Compound  Symmetry  System  Theory  Remark  Result  observed
cubic boron arsenide  F-43m, #216  -  GLLB-SC  -  computed lowest direct bandgap 3.862 eV  smallest direct gap = 4.12 eV (298 K, ellipsometry)
LiPN2  I-42d  at 5 GPa  PBE0@PBE  -  computed lowest direct bandgap 6.590 eV  -
tetragonal Ca2Sb  I4/mmm, #139  at the lattice parameters of Ca2Bi  DFT (PBEsol)  -  computed band gap 0.00 eV  -
hexagonal TaW2N3  P-6m2, #187  -  DFT-LDA  -  DOS within ~0.2 eV of EF 0.411 states/eV per atom  -
hexagonal SrCuP  P6_3/mmc, #194  at the lattice parameters of CaCuP  PBE+D3(BJ)  doubtful  DOS within ~0.2 eV of EF 0.063 states/eV per atom  -
D0c Pt3Al  -  at the lattice parameters of Pt3Ga  DFT-LDA  -  DOS within ~0.4 eV of EF 0.529 states/eV per atom  -
fluorite-type PtAl2  Fm-3m  -  PET-OMat-S (machine-learned potential)  -  lowest Γ-point phonon frequency excluding acoustic modes (imaginary reported as negative) 216.2 cm-1  -
Ga2AlN3  I-4m2  +1% biaxial strain in the (001) plane  DFT (PBEsol)  -  bulk elastic modulus 186 GPa  -